Within HSE06 on r2SCAN+rVV10 geometries, zinc blende Al0.75Sc0.25N with Hf on 2.08% of the cation sites and C on 2.08% of the anion sites (stress-free, one quasi-random Al35Sc12HfCN47 cell) (remark: not checked against measurements) is found to have a valence band offset relative to the wurtzite phase (anion-aligned) of 0.01 eV and a conduction band minimum relative to that of the wurtzite phase, anion-aligned of -0.64 eV.

Within HSE06 on r2SCAN+rVV10 geometries, Mg+Mo co-substituted rocksalt GaN (cation-site fractions: 12.5% Mg, 4.17% Mo) (σ = 0, single SQS configuration, Ga40Mg6Mo2N48) (remark: not checked against measurements) is found to have a valence band offset relative to the wurtzite phase (anion-aligned) of -0.08 eV and a conduction band minimum relative to that of the wurtzite phase, anion-aligned of 0.00 eV.

rocksalt-structured ZnS with substitutional Mg at a cation fraction of 41.7% (σ = 0, single SQS configuration, Zn28Mg20S48) was studied in HSE06 on r2SCAN+rVV10 geometries (remark: not checked against measurements), where its valence band offset relative to the wurtzite phase (anion-aligned) equals 0.40 eV and its conduction band minimum relative to that of the wurtzite phase, anion-aligned equals -1.78 eV.

(Mg, Ge) co-doped layered hexagonal AlN with 8.33% Mg and 8.33% Ge on the cation sites, layers held flat (σ = 0, single SQS configuration, Al40Mg4Ge4N48) was studied in HSE06 on r2SCAN+rVV10 geometries (remark: not checked against measurements), where its valence band offset relative to the wurtzite phase (anion-aligned) equals 0.82 eV and its conduction band minimum relative to that of the wurtzite phase, anion-aligned equals 0.14 eV.

Within HSE06 on r2SCAN+rVV10 geometries, Mg+Hf co-substituted rocksalt AlN (cation-site fractions: 12.5% Mg, 12.5% Hf) (σ = 0, single SQS configuration, Al36Mg6Hf6N48) (remark: not checked against measurements) is found to have a valence band offset relative to the wurtzite phase (anion-aligned) of 0.15 eV and a conduction band minimum relative to that of the wurtzite phase, anion-aligned of -0.11 eV.

ZB Zn0.67Mg0.33O containing gallium dopants on 4.17% of cation sites and compensating cation vacancies at a site fraction of 2.08% (σ = 0, single SQS configuration, Zn29Mg16Ga2O48) was studied in HSE06 on r2SCAN+rVV10 geometries (remark: not checked against measurements), where its valence band offset relative to the wurtzite phase (anion-aligned) equals -0.12 eV and its conduction band minimum relative to that of the wurtzite phase, anion-aligned equals -0.13 eV.

Within HSE06 on r2SCAN+rVV10 geometries, Mg+W co-substituted AlN in the zinc blende structure (cation site fractions: Mg 37.5%, W 12.5%) (σ = 0, single SQS configuration, Al24Mg18W6N48) (remark: not checked against measurements) is found to have a valence band offset relative to the wurtzite phase (anion-aligned) of -0.08 eV and a conduction band minimum relative to that of the wurtzite phase, anion-aligned of 0.56 eV.

Zn+Ge co-substituted GaN in the zinc blende structure (cation site fractions: Zn 12.5%, Ge 12.5%) (σ = 0, single SQS configuration, Ga36Zn6Ge6N48) was studied in HSE06 on r2SCAN+rVV10 geometries (remark: not checked against measurements), where its valence band offset relative to the wurtzite phase (anion-aligned) equals -0.27 eV and its conduction band minimum relative to that of the wurtzite phase, anion-aligned equals -0.05 eV.